Computed values

1. C_O-F complex near the a-Al2O3/a-InGaZnO4 interface, 1.2 angstroms inside the InGaZnO4 (amorphous) from interface 1: HSE06 (remark: one site in one model; one charge is only metastable; a nearby site is lower; a lower state of another sort isn't counted; includes a wider rearrangement of the stack; this method missed its lab check) (+3/+2) charge transition level above the a-InGaZnO4 VBM 4.15 eV
2. near-interface oxygen vacancy in a-SiO2/a-InGaZnO4, 0.7 angstroms inside the InGaZnO4 (amorphous) from interface 2: TASK (remark: one site in one model; a metastable level in HSE06; the glass itself may hold the carrier; the same calculation in HSE06 missed its lab check) (+1/0) charge transition level above the a-InGaZnO4 VBM 2.17 eV